Relaxed structures from a DFT study of these cases:
- bulk wurtzite Ga0.67Sc0.33N; ordered alloy with zigzag chains of the rarer cation, stress-free
- bulk fcc Ir; stress-free
- a shorted capacitor of wurtzite Ga0.67Sc0.33N (0001) between Ir(111) electrodes; 8 cation planes thick, ordered alloy with zigzag chains of the rarer cation, fcc Ir strained to fit the film, abrupt single-domain model

They can include metastable forms, forms that only their symmetry keeps from distorting, and reference structures, such as a clean host or a free molecule. Many lattices were held, and may come from another functional. Learned potentials proposed many of the starting structures, and made any amorphous part.

A periodic stack of film and electrode (48 Ga, 65 Ir, 72 N and 24 Sc atoms), relaxed in r2SCAN+rVV10 with its third lattice vector free:
209
Lattice="0 9.9162 0 -8.5869 4.9581 0 -2.8121 3.0487 32.0718" pbc="T T T"
Ga -2.717 1.684 0.053
Ga -8.579 8.347 0.087
N -2.744 8.161 1.84
N -5.659 13.195 1.835
N -5.63 6.836 1.911
N -8.512 11.698 1.892
N -2.755 1.779 1.986
N -2.985 5 1.988
N -8.499 8.251 2.019
N -5.727 10.01 1.966
N -8.645 14.917 2.001
Ga -3.825 3.314 2.533
Sc -6.601 5.049 2.465
Sc -0.948 5.02 2.52
Ga -3.803 6.687 2.546
Ga -0.918 8.278 2.539
Sc -3.715 9.929 2.525
Ga -6.656 11.658 2.5
Ga -0.907 1.725 2.595
Ga -6.635 8.366 2.563
N -0.986 1.798 4.533
N -3.876 3.254 4.481
N -3.86 6.772 4.488
N -1.007 8.22 4.48
N -6.71 8.259 4.511
N -6.735 11.736 4.456
N -6.563 5.031 4.586
N -0.879 5.018 4.633
N -3.705 9.964 4.628
Sc -2.919 5.009 5.113
Ga -5.698 6.717 5.134
Ga -8.555 8.3 5.14
Sc -5.748 10.004 5.113
Ga -8.564 11.657 5.128
Ga -2.836 11.658 5.139
Ga -5.709 13.253 5.126
Sc -8.603 14.92 5.099
Ga -2.832 8.282 5.153
N -5.631 6.778 7.083
N -8.492 8.233 7.088
N -2.765 8.22 7.092
N -8.491 11.733 7.075
N -2.773 11.733 7.085
N -5.638 13.186 7.075
N -2.932 5.018 7.218
N -5.78 9.987 7.221
N -8.642 14.936 7.21
Ga -0.934 1.75 7.727
Ga -3.805 3.332 7.74
Sc -6.599 5.025 7.694
Sc -0.882 5.024 7.684
Ga -3.799 6.704 7.744
Ga -6.658 8.3 7.737
Ga -0.93 8.293 7.738
Sc -3.735 9.977 7.694
Ga -6.661 11.67 7.739
N -1.001 1.818 9.672
N -3.865 3.27 9.681
N -3.858 6.773 9.685
N -6.721 8.231 9.68
N -0.997 8.229 9.678
N -6.726 11.738 9.68
N -6.572 5.025 9.804
N -9.434 9.984 9.804
N -3.708 9.979 9.809
Sc -2.89 5.02 10.294
Ga -5.694 6.71 10.328
Ga -8.559 8.294 10.321
Ga -2.828 8.294 10.33
Sc -5.754 9.985 10.287
Ga -8.559 11.671 10.331
Ga -2.832 11.668 10.328
Ga -5.698 13.256 10.331
Sc -8.618 14.941 10.285
N -5.625 6.775 12.266
N -8.49 8.22 12.26
N -2.76 8.223 12.271
N -8.491 11.744 12.272
N -2.767 11.737 12.267
N -5.632 13.191 12.27
N -2.915 5.021 12.417
N -5.785 9.987 12.408
N -8.656 14.937 12.4
Ga -3.801 3.329 12.924
Sc -6.607 5.027 12.872
Ga -9.523 6.712 12.925
Ga -3.796 6.715 12.924
Ga -6.659 8.288 12.91
Sc -9.444 9.981 12.863
Sc -3.729 9.978 12.864
Ga -6.662 11.68 12.927
Ga -9.522 13.251 12.941
N -6.732 8.21 14.843
N -3.877 3.25 14.861
N -9.598 6.781 14.867
N -3.867 6.782 14.865
N -6.734 11.756 14.869
N -9.592 13.179 14.892
N -6.585 5.032 14.977
N -9.393 9.986 14.972
N -3.695 9.959 14.973
Sc -2.873 5.013 15.389
Sc -5.762 9.975 15.396
Ga -5.701 6.71 15.511
Ga -8.549 8.291 15.515
Ga -2.84 8.286 15.539
Ga -2.848 11.65 15.521
Ga -8.552 11.667 15.541
Ga -5.707 13.273 15.522
Sc -8.629 14.946 15.467
N -5.636 6.785 17.447
N -2.896 5.004 17.457
N -8.486 8.202 17.456
N -2.788 8.201 17.517
N -5.833 9.96 17.469
N -8.486 11.735 17.521
N -2.819 11.695 17.462
N -5.659 13.232 17.463
N -8.699 14.943 17.581
Ga -3.794 3.367 18.094
Sc -6.644 5.079 18.123
Ga -3.794 6.617 18.13
Sc -9.466 9.944 18.092
Sc -3.835 9.946 18.099
Ga -6.607 11.651 18.139
Ga -9.566 6.713 18.162
Ga -6.652 8.305 18.207
Ga -9.529 13.262 18.18
Ir -9.108 14.84 20.543
Ir -3.837 3.385 20.62
Ir -1.863 5.28 20.638
Ir -4.47 6.061 20.571
Ir -7.119 6.852 20.594
Ir -9.793 7.575 20.587
Ir -2.521 7.961 20.555
Ir -5.169 8.719 20.619
Ir -7.789 9.48 20.622
Ir -5.821 11.42 20.605
Ir -8.451 12.152 20.587
Ir -3.186 10.66 20.658
Ir -6.453 14.062 20.662
Ir -2.074 9.483 22.746
Ir -3.418 4.917 22.81
Ir -6.032 5.686 22.786
Ir -8.682 6.446 22.755
Ir -4.05 7.573 22.787
Ir -6.696 8.342 22.824
Ir -9.352 9.104 22.791
Ir -4.721 10.251 22.8
Ir -7.357 11.021 22.79
Ir -10.009 11.769 22.77
Ir -2.736 12.189 22.817
Ir -5.362 12.919 22.832
Ir -8.033 13.692 22.762
Ir -2.306 3.779 25.011
Ir -4.936 4.546 25.01
Ir -2.954 6.441 25.001
Ir -5.597 7.2 24.995
Ir -8.249 7.963 24.989
Ir -3.619 9.093 24.99
Ir -6.271 9.875 25.004
Ir -8.921 10.645 24.991
Ir -4.289 11.779 25.008
Ir -6.941 12.548 24.99
Ir -9.581 13.302 24.969
Ir -7.594 15.211 24.972
Ir -10.238 15.967 24.977
Ir -9.126 14.817 27.098
Ir -7.131 6.871 27.202
Ir -9.855 7.573 27.186
Ir -2.51 7.935 27.242
Ir -5.154 8.733 27.23
Ir -7.879 9.484 27.166
Ir -3.188 10.587 27.151
Ir -5.84 11.405 27.19
Ir -8.478 12.116 27.194
Ir -6.454 14.107 27.165
Ir -4.515 6.085 27.278
Ir -10.492 10.226 27.276
Ir -3.88 13.309 27.259
Ir -8.705 6.411 29.237
Ir -8.017 13.706 29.207
Ir -4.656 10.279 29.326
Ir -7.371 10.976 29.344
Ir -6.147 5.781 29.422
Ir -6.732 8.449 29.355
Ir -9.417 8.947 29.448
Ir -9.937 11.7 29.435
Ir -2.794 12.057 29.357
Ir -5.532 12.979 29.415
Ir -10.531 14.443 29.362
Ir -3.483 4.904 29.456
Ir -4.011 7.663 29.481
N -6.815 9.883 31.171
N -3.803 11.133 31.168
N -9.639 14.782 31.345
N -6.636 6.138 31.447
N -3.703 4.894 31.517
N -9.611 11.447 31.495
N -6.251 12.993 31.465
N -3.782 7.999 31.603
N -9.36 8.203 31.564
Sc -2.829 3.09 31.912
Ga -8.534 6.412 31.949
Sc -5.813 8.012 31.912
Sc -8.44 13.104 31.852
Ga -2.843 9.658 32.027
Ga -8.58 9.887 32.047
Ga -5.602 11.282 31.975
